triclinic H1 In1 Se1 in P-1, no. 2 | HSEsol | theoretical Eg: 2.07 eV
tetragonal Ca4 Ge1 Mg4 Si3 in I4mm, no. 107, +1.5% (001) biaxial strain, out-of-plane dimension fixed | HSE | theoretical Eg: 0.50 eV
hexagonal As1 Au1 C2 Mn4 in P-6m2, no. 187 | GGA-PBEsol | theoretical Eg: 0.00 eV
monoclinic Al2 N2 O1 S1 Zn2 in Pm, no. 6 | HSE | theoretical Eg: 2.10 eV
hexagonal Al1 C2 Ti1 W2 in P6_3/mmc, no. 194, biaxial ε∥ = -1.5%, (0001) plane | SCAN+rVV10 | theoretical Eg: 0.00 eV
monoclinic Fe2 Ni5 Pd2 in C2/m, no. 12, +3% (010) biaxial strain, out-of-plane dimension fixed | HSE | theoretical Eg: 0.00 eV
WTiSi2C4 in P3m1, P3m1 order with 10% unlike pairs | HSE | theoretical Eg: 0.00 eV
trigonal Rh1 Sn4 in P3_121, no. 152, under 1 GPa pressure | HISS | theoretical Eg: 0.00 eV